Computed values

Ag$_2$In$_2$Se$_3$S (space group C2, no. 5), (2 0 $\bar{1}$) face, Ag termination above S, from the bulk band edges / HSE / conduction band minimum below the vacuum level 4.92 eV
Ni$_2$P$_2$Se$_3$S$_3$ (space group P1, no. 1), (1 1 2) face, S (out of PS) termination above Se, Ni, P (out of PS) and Se, from the bulk band edges / r2SCAN+rVV10 / conduction band minimum below the vacuum level 4.56 eV
CaY$_2$ZrO$_6$ (calcium yttrium zirconium oxide) (space group R3, no. 146), (11$\bar{2}$0) face, O termination above O and O, from the bulk band edges / HSE / conduction band minimum below the vacuum level 1.09 eV
BiGaF$_6$ (bismuth gallium fluoride) (space group R$\bar{3}$, no. 148), (01$\bar{1}$2) face, F termination above 2 F, from the bulk band edges / HSE / conduction band minimum below the vacuum level 2.91 eV